- Sc3S2 (R-3m): r²SCAN crystal density 3.38 g/cm^3, decomposition energy ΔEd (compound minus competing phases) 8 meV per atom, atomisation energy per atom 5.29 eV atom⁻¹, DOS at EF 0.56 per eV per atom
- zincblende BeS: r2SCAN+rVV10 crystal density 2.38 g/cm^3, decomposition energy ΔEd (compound minus competing phases) -1237 meV per atom, atomisation energy per atom 4.72 eV atom⁻¹ [experiment: density 2.36 g/cm³ (ZnS type), cohesive energy 199.7 kcal/mol, or 4.33 eV per atom]
- triclinic Cs2Al2O9P2 (P-1): r²SCAN crystal density 3.48 g/cm^3, decomposition energy ΔEd (compound minus competing phases) -41 meV per atom, atomisation energy per atom 5.52 eV atom⁻¹ [experiment: Cs2Al2O9P2 (triclinic): density 3.502 g/cm³ (single crystal, calculated from X-ray cell)]
- tetragonal InCd2CuSe4 (I-42m): r2SCAN+rVV10 crystal density 5.69 g/cm^3, decomposition energy ΔEd (compound minus competing phases) 8 meV per atom, atomisation energy per atom 3.15 eV atom⁻¹
- rhombohedral Pd6Te (R-3m): r²SCAN crystal density 11.43 g/cm^3, decomposition energy ΔEd (compound minus competing phases) 43 meV per atom, atomisation energy per atom 3.97 eV atom⁻¹, DOS at EF 0.67 per eV per atom
- rhombohedral Cr2Ta2C3 (R-3m): r²SCAN crystal density 10.63 g/cm^3, decomposition energy ΔEd (compound minus competing phases) 29 meV per atom, atomisation energy per atom 6.90 eV atom⁻¹, DOS at EF 0.24 per eV per atom
- hexagonal Ga2Mn3Tm3Si (P-62m): r²SCAN crystal density 8.08 g/cm^3, decomposition energy ΔEd (compound minus competing phases) 8 meV per atom, DOS at EF 0.44 per eV per atom
- stannite CdCu2SiTe4: r2SCAN+rVV10 crystal density 5.86 g/cm^3, decomposition energy ΔEd (compound minus competing phases) 8 meV per atom, atomisation energy per atom 3.26 eV atom⁻¹ [experiment: density 5.86 g/cm³ (stannite, 300 K, X-ray)]
- cubic Ni2Ti4C (Fd-3m): r²SCAN crystal density 5.83 g/cm^3, decomposition energy ΔEd (compound minus competing phases) -11 meV per atom, atomisation energy per atom 5.66 eV atom⁻¹, DOS at EF 0.87 per eV per atom
- Sr5Si2N6 (C2/c): r²SCAN crystal density 4.45 g/cm^3, decomposition energy ΔEd (compound minus competing phases) -57 meV per atom, atomisation energy per atom 4.82 eV atom⁻¹
- antipovite (Cu5O10P2): r2SCAN+U crystal density 4.76 g/cm^3
- tetragonal Zn2OSe (I-42d): r²SCAN crystal density 5.71 g/cm^3, decomposition energy ΔEd (compound minus competing phases) 102 meV per atom, atomisation energy per atom 3.22 eV atom⁻¹